orthorhombic PuCuFrSe3 (Cmcm)
functional: r2SCAN+rVV10
m_e*[100]: 4.1 m0
m_e* along c: 16 m0

hexagonal Ru2DyBa3O9 (P63/mmc)
functional: DFT (r2SCAN)
electron eff. mass (ab plane): 6.5 m0